First-principles data

trigonal Sn$_2$Cs$_3$Br$_9$ (P3m1, No. 156) by r2SCAN+rVV10 -> crystallographic density D$_x$ 4.48 g/cm^3, signed distance to the hull of all other phases (positive above) 6 meV per atom, E$_{coh}$ per atom 3.03 eV atom⁻¹
ThPtInGe2 (I4mm) by r2SCAN+rVV10 -> crystallographic density D$_x$ 10.79 g/cm^3, E$_{coh}$ per atom 5.22 eV atom⁻¹, DOS at the Fermi level 0.327 per eV per atom
Ni3Ag2Ge (P-3) by r2SCAN+rVV10 -> crystallographic density D$_x$ 9.73 g/cm^3, signed distance to the hull of all other phases (positive above) 138 meV per atom, E$_{coh}$ per atom 4.23 eV atom⁻¹, DOS at the Fermi level 0.64 per eV per atom
monoclinic CrHg$_2$O$_5$ (P2$_1$/c, No. 14) by r2SCAN+U -> crystallographic density D$_x$ 7.18 g/cm^3, signed distance to the hull of all other phases (positive above) 17 meV per atom